Relaxed structures from a DFT study of the aqueous oxidation of the Si-H bond of SiH(GeH3)2-H (a cluster model of SiGe) by peracetic acid with HF; 3 further explicit waters, its parts already together, one-step oxidation

They can include metastable forms and fragments. Learned potentials proposed many of the starting structures.

The reactants' complex (2 C, 1 F, 2 Ge, 19 H, 6 O and 1 Si atoms, singlet), relaxed in B3LYP-D4 in a continuum of water:
31
pbc="F F F"
Ge 0.845 0.813 -1.668
Si -1.339 1.755 -1.444
Ge -1.531 3.117 0.512
H -1.617 2.607 -2.633
O 0.541 -3.334 0.832
O 0.407 -3.217 -0.587
C -0.728 -2.592 -0.963
C -0.873 -2.608 -2.453
O -1.523 -2.109 -0.181
F 2.531 -1.902 1.4
O 1.45 -0.121 2.52
O -1.077 -0.61 2.123
O 2.153 2.262 1.611
H 1.1 -0.258 -0.595
H 1.912 1.919 -1.51
H 1.034 0.169 -3.057
H -2.363 0.678 -1.41
H -1.586 2.269 1.799
H -2.809 3.982 0.465
H -0.317 4.063 0.631
H 1.991 -0.934 1.982
H 0.06 -2.891 -2.955
H -1.659 -3.337 -2.708
H -1.203 -1.614 -2.783
H 1.365 -2.764 1.017
H 1.698 0.775 2.138
H 0.46 -0.269 2.355
H -1.192 -1.187 1.335
H -1.555 0.208 1.912
H 2.412 2.237 0.675
H 1.414 2.892 1.639

The products' complex (2 C, 1 F, 2 Ge, 19 H, 6 O and 1 Si atoms, singlet), relaxed in B3LYP-D4 in a continuum of water:
31
pbc="F F F"
Ge 2.083 -3.809 0.835
Si 0.231 -2.341 1.227
Ge 0.982 -0.35 2.331
H 0.05 -1.617 -0.947
O -0.534 -1.973 -0.213
O 0.223 2.536 -0.687
C -0.516 2.644 0.401
C 0.087 3.529 1.451
O -1.599 2.077 0.535
F -3.026 0.047 -2.678
O 0.988 -0.986 -2.143
O -0.595 1.173 -2.794
O -2.598 -0.264 -0.372
H 3.153 -3.107 -0.029
H 2.743 -4.216 2.17
H 1.647 -5.096 0.1
H -0.795 -3.024 2.057
H 1.813 0.512 1.358
H -0.189 0.509 2.85
H 1.881 -0.707 3.534
H -1.862 -0.929 -0.283
H -0.523 3.517 2.361
H 1.11 3.192 1.673
H 0.156 4.557 1.059
H -0.205 1.988 -1.416
H 0.491 -0.185 -2.436
H 1.817 -0.648 -1.771
H -0.431 1.675 -3.608
H -1.512 0.818 -2.868
H -2.859 -0.118 -1.627
H -2.212 0.597 -0.067

The reactants' complex (2 C, 1 F, 2 Ge, 19 H, 6 O and 1 Si atoms, singlet), relaxed in B3LYP-D4 in a continuum of water:
31
pbc="F F F"
Ge 1.634 -2.852 -2.196
Si 0.632 -2.797 -0.025
Ge -1.718 -3.203 -0.184
H 0.872 -1.468 0.594
O 0.918 0.892 1.782
O 0.767 2.177 2.393
C 0.78 3.195 1.505
C 0.671 4.513 2.208
O 0.873 3.04 0.304
F -2.605 0.778 -0.606
O 1.385 0.978 -1.484
O -1.019 0.202 -2.302
O -1.589 0.155 1.821
H 0.804 -2.021 -3.195
H 1.701 -4.301 -2.723
H 3.068 -2.282 -2.171
H 1.262 -3.826 0.846
H -2.339 -2.354 -1.311
H -2.441 -2.856 1.136
H -1.986 -4.689 -0.502
H -0.095 0.446 -1.997
H 0.536 4.396 3.289
H 1.589 5.085 2.005
H -0.177 5.065 1.776
H -0.04 0.557 1.782
H 1.236 1.601 -0.738
H 1.917 0.258 -1.114
H -1.916 0.515 -1.341
H -1.009 -0.759 -2.443
H -1.718 -0.798 1.947
H -1.991 0.353 0.945
